formula	system	method	remark	standard electrode potential relative to the standard hydrogen electrode (SHE) [V]
formation of [VF2(OH)(H2O)3]⁺ by H⁺-coupled single-electron reduction of [VOF2(H2O)3]⁺ in water	-	LC-ωPBE-D3(BJ)/SMD//B3LYP-D4 with no outer waters	the same calculation in ωB97M-V/SMD missed its lab check; the method's mean absolute error on like measurements is 0.44 V	1.11
the aqueous half-reaction [Fe(OH)3(H2O)3] + H⁺ + e⁻ ⇌ [Fe(OH)2(H2O)3] + H2O	-	ωB97M-V/SMD//B3LYP-D4 with no outer waters	this method missed its lab check; the method's mean absolute error on like measurements is 0.49 V	0.80
aqueous half-reaction [VO(OH)2(H2O)2] + H2O + H⁺ + e⁻ ⇌ [V(OH)3(H2O)3]	-	ωB97M-V/SMD//B3LYP-D4 with 12 explicit outer waters	the method's mean absolute error on like measurements is 0.19 V	0.53
aqueous half-reaction [RuF3(OH)2(H2O)]⁻ + e⁻ ⇌ [RuF3(OH)2(H2O)]²⁻	-	PBE0-D3(BJ)/SMD//B3LYP-D4 with no outer waters and a literature proton hydration energy	the same calculation in ωB97M-V/SMD missed its lab check; the method's mean absolute error on like measurements is 0.38 V	-0.48
aqueous half-reaction [Cu(C2H2O2S)(H2O)3] + e⁻ ⇌ [Cu(C2H2O2S)(H2O)2]⁻ + H2O	ligand, in any protonation state: thioglycolate	PBE0-D3(BJ)/SMD//B3LYP-D4 with no outer waters and a literature proton hydration energy	the same calculation in ωB97M-V/SMD missed its lab check; the method's mean absolute error on like measurements is 0.38 V	-0.09
aqueous half-reaction [Ir(OH)6]²⁻ + e⁻ ⇌ [Ir(OH)6]³⁻	-	LC-ωPBE-D3(BJ)/SMD//B3LYP-D4 with no outer waters and a literature proton hydration energy	the same calculation in ωB97M-V/SMD missed its lab check; the method's mean absolute error on like measurements is 0.44 V	-1.03
aqueous half-reaction [VOF3(H2O)2] + H⁺ + e⁻ ⇌ [VF3(OH)(H2O)2]	-	r2SCAN-D4/SMD//B3LYP-D4 with 12 explicit outer waters	the method's mean absolute error on like measurements is 0.30 V; a species often fell apart among outer waters	0.25
aqueous half-reaction [MoOF3(OH)(H2O)] + H⁺ + e⁻ ⇌ [MoOF3(H2O)2]	-	ωB97M-V/SMD//B3LYP-D4 with 12 explicit outer waters	the method's mean absolute error on like measurements is 0.19 V; a species often fell apart among outer waters	1.15